Computed values

Ta4WRu (P4/mmm)
functional: PET-OMat-S (machine-learned potential)
volume: 17.1 Å³ per atom

In4N3Sb (R3m)
functional: DFT-PBEsol
lowest optical phonon at the zone centre (negative if imaginary): 22.92 cm⁻¹